Computed values

We ran r2SCAN on the calcium yttrium oxide CaY2O4 [Cmcm] and found that its volume per atom is 14.1 A^3/atom.